{"formula": "bare (110) face of InAs", "case": "surface As atom (bonded to 3 In, and to Hf of the adsorbate; 0.4 Å below the adsorbate-free surface's top heavy atom) beside the adsorbed product of the step HfCl4 → HfCl3* + Cl*, surface coverage 0.64 nm⁻²", "xc": "r²SCAN+rVV10", "remark": "the product may have lower forms", "smallest bonded As–In distance [Å]": 2.66, "longest As-In bond distance [Å]": 2.77, "surface–adsorbate As–Hf bond length [Å]": 2.57}